{"formula": "oxygen vacancy with adjacent nitrogen substitution (2 N for 2 O) close to the interface of amorphous SiO₂ on amorphous InGaZnO₄ (model 2)", "case": "3.2 angstroms inside the InGaZnO₄ (amorphous) from interface 1", "xc": "HSE06", "remark": "one site in one model; the defect moves or rebonds away from this site", "net spin moment, q = +3 [μ_B]": 1, "largest atomic Hirshfeld spin population, on N, charge state +3 [μ_B]": 0.51}